We ran GGA-PBEsol on Rh2ZnAl (space group Fm-3m) (+2% uniaxial strain along [001]) and found that its min. optical phonon freq. at Γ (imag. as negative) is 185.6 cm⁻¹.
We ran r²SCAN on LiBa$_{2}$AgBr$_{6}$ (space group No. 146) and found that its cell volume per atom is 32.1 Å³/atom.